1. gas-phase dissociation TeH(NHMe) → TeH + NHMe: r2SCAN-D4//ωB97X-D3(BJ) (remark: not checked against measurements) bond dissociation energy (BDE) at 0 K 1.69 eV